CuCo (Pm-3m) by optB88-vdW -> formation energy 0.3 eV/atom
AlTlFe (I4mm), on the lattice of FeGeAl by PBEsol+DMFT -> largest lasting moment of a d shell in the paramagnet 0.500 μB, largest instantaneous moment of a d shell 1.699 μB, mass enhancement of the quasiparticles 1.823
U₄Te₃O₄ (I4/mmm), +1.5% uniaxial strain along [001] by GGA-PBEsol -> volume 19 Å³/atom
MoFe₂ (P6₃/mmc) by SevenNet-0 (machine-learned potential) -> formation energy -0.1 eV/atom
Zn₃PbSeTe₃ (Amm2) by GGA-PBEsol -> lowest optical phonon at the zone centre (negative if imaginary) -84.26 cm⁻¹
AsSeF (P2₁) by rVV10 -> bulk modulus 21 GPa
In₃PtPd₂Ti₃ (P-62m), +2.4% uniaxial strain along [0001] by r²SCAN -> density of states within about 0.2 eV of the Fermi level 0.429 states/eV per atom, largest spin moment on one atom 0.547 μB, uniaxial stress, positive in tension 2.121 GPa
Pd₃CoTi₈ (P4/mmm), +2% biaxial strain in the (110) plane by GGA-PBEsol -> magnetic moment 0.0 μB/atom
Hf2Ni3CuGa2 (P3m1), +0.75% uniaxial strain along [0001] by GGA-PBEsol -> density of states within about 0.2 eV of the Fermi level 0.458 states/eV per atom, energy relative to the unstrained cell 0.561 meV/atom, uniaxial stress, positive in tension 1.749 GPa
Al₇P₄Sb₃ (R3), -3% biaxial strain in the (11-20) plane, other dimensions held by HSE -> calculated smallest direct gap 2.034 eV, hole mass (harmonic mean over directions) 0.343 m_e, energy relative to the unstrained cell 25.74 meV/atom, mean in-plane stress, positive in tension -6.059 GPa
PbHfO₄ (Cmmm) by HSE -> bulk modulus 193 GPa
NbCrIr6 (P4/mmm) by r²SCAN -> reflectance at 589 nm 61.40 %, refractive index at 589 nm 4.890, extinction coefficient at 589 nm 3.998, refractive index at 193 nm 1.029, extinction coefficient at 193 nm 2.333
Pt₂Ni₃Ru (P3m1) by BLYP -> density of states within about 0.2 eV of the Fermi level 1.508 states/eV per atom, spin polarisation near the Fermi level -42.92 %, largest spin moment on one atom 0.715 μB
InPt₅Co₄ (P4/mmm) by MACE-MPA-0 (machine-learned potential) -> formation energy -0.1 eV/atom
LuSbO₄ (P2/c) by r²SCAN -> formation energy -2.6 eV/atom
Zn₂AgCu₃Si₂Te₈ (C2), +1% biaxial strain in the (010) plane, other dimensions held by HSE -> calculated smallest direct gap 0.967 eV, median energy of the optical transitions 4.360 eV